Simulation summary

| Formula | Symmetry | Theory | Bulk modulus K [GPa] |
|---|---|---|---|
| NaCuLu2O4 | I-4m2, tetragonal | DFT (PBEsol) | 132 |
| Ti4CrFe2Ir | R3m, rhombohedral | SevenNet-0 (machine-learned potential) | 209 |
| InGaAlSb3 | P3m1, trigonal | DFT (PBEsol) | 49 |
| WVCN | P2/m, monoclinic | PET-OMat-S (machine-learned potential) | 338 |